Computed values

Calculations on YScO3 [P3m1, #156] with HSEsol yield a calculated minimum direct energy gap of 5.707 eV.
With LDA (VWN), we obtain for AlAs (-2% (001) biaxial strain) a calculated minimum direct energy gap of 1.872 eV. Experimentally, unstrained AlAs (zinc blende, F-43m) has a smallest direct gap of 3.03 eV (300 K).
Calculations on PbCaZrHfO6 [F-43m, #216] with TASK yield a calculated minimum direct energy gap of 4.510 eV.
With PW91, we obtain for Y3Sc2InN6 [P3m1, #156] a calculated minimum direct energy gap of 1.036 eV.
With HSE06@PBE, we obtain for CsAlMo2O8 [P-3m1, #164] (under an applied pressure of 1.5 GPa) a calculated minimum direct energy gap of 5.760 eV.
With HSE, we obtain for CaCdB4H16 [Cmm2, #35] a calculated minimum direct energy gap of 6.198 eV.
Calculations on ordered Ge0.25Si0.75O2 [P2/m, #10] (-2.4% uniaxial deformation along [100]) with HSE06@PBE yield a calculated minimum direct energy gap of 6.049 eV.
Calculations on InP with GW (G0W0@LDA) yield a calculated minimum direct energy gap of 1.164 eV. As measured, it has a band gap of 1.29 eV (298 K).